First-principles data

Task: estimate the r2SCAN result for MgHf5N6 (space group C2/m).
Answer: formation energy per atom -1.83 eV/atom

Task: estimate the r2SCAN+rVV10 result for tetragonal La2UTc2 (space group P4/mbm).
Answer: net magnetic moment μ 0.00 μ_B/atom

Task: estimate the BSE on r2SCAN result for LiPF6 (space group R-3).
Answer: linear dichroism at the F 1s absorption edge 0.20 Mb and E_CBM − E_peak for the first F K-edge XANES peak (BSE) 4.6 eV

Q: What does r2SCAN+rVV10 give for orthorhombic MgCd2S3 (space group Imm2)?
A: The calculated density is 3.96 g/cm³, the E_hull (compound itself excluded from the hull) is 21 meV per atom and the cohesive energy Ec is 3.35 eV/atom.

Q: What does linear response in r2SCAN give for Nb2AlC MAX phase (space group P63/mmc)?
A: The electron-phonon coupling constant λ (r2SCAN) is 0.35.

Task: estimate the r2SCAN result for tetragonal ScTi4N4 (space group I4/m).
Answer: current spin polarization P (majority minus minority) 0.00 %, smallest principal value of the plasma frequency tensor 3.02 eV, maximum directional plasma frequency ωp,max 4.84 eV, resistivity scaling figure of merit ρ0 × λ 17.0 10⁻¹⁶ Ω m², ρ0λ along the optimal transport axis 11.2 10⁻¹⁶ Ω m² and resistivity scaling figure of merit ρ0 × λ (worst axis) 23.0 10⁻¹⁶ Ω m²

Task: estimate the HSE06 with spin-orbit coupling result for orthorhombic C4N4Te (space group P212121).
Answer: Eg,dir − Eg (HSE06+SOC) 0.00 eV and SOC-induced band gap narrowing (HSE06) -0.01 eV

Task: estimate the r2SCAN result for the (1 1 0) facet of cubic ScNi2Al (space group Fm-3m) (nonmagnetic calculation).
Answer: surface energy per unit area 1.62 J m-2

Q: What does r2SCAN+rVV10 give for rhombohedral MgIn2Se2S2 (space group R-3m)?
A: The formation energy per atom is -0.99 eV/atom.

Task: estimate the isotropic Eliashberg theory in r2SCAN result for orthorhombic SrPdIn2 (space group Cmcm).
Answer: superconducting critical temperature Tc (isotropic Migdal–Eliashberg, r2SCAN, with any spin–orbit coupling correction) 0.0 K

Q: What does optB86b-vdW give for La2YC6 (space group C2/m)?
A: The formation energy per atom is -0.27 eV/atom.

Q: What does Boltzmann equation in r2SCAN give for orthorhombic BaMg2O3 (space group Immm)?
A: The wave-like tunneling fraction of the lattice thermal conductivity at 300 K from the Boltzmann transport equation with r2SCAN is 4.06 %, the κph anisotropy ratio (max/min, 300 K, r2SCAN-BTE) is 1.41, the r2SCAN phonon thermal conductivity κph in the direction of poorest heat conduction at 300 K is 7.90 W/(m·K), the mean phonon Γ/ω at 300 K (r2SCAN BTE) is 1.84 % and the lattice thermal conductivity (κxx + κyy + κzz)/3 at 300 K (r2SCAN, BTE) is 9.53 W/(m·K).

Q: What does G₀W₀@r2SCAN give for Ba3In4O9 (space group R32)?
A: The calculated minimum direct G0W0 band gap without excitonic effects is 3.52 eV.

Q: What does phonons at Γ and the response to a field (r2SCAN+rVV10) give for rhombohedral MgZnTeS (space group R3m)?
A: The static permittivity entered in the AMSET transport calculation is 8.3 and the effective polar-optical-phonon (POP) energy is 38 meV.

Q: What does r2SCAN, from the Fermi surface give for cubic nickel cobalt sulphide (NiCo2S4) (space group Fd-3m)?
A: The mean plasma energy ħω_p is 2.75 eV.

Q: What does LDA give for the (1 0 -1) facet of monoclinic Y4Mg3Ir2 (space group P2/m)?
A: The surface energy per unit area is 0.87 J m-2.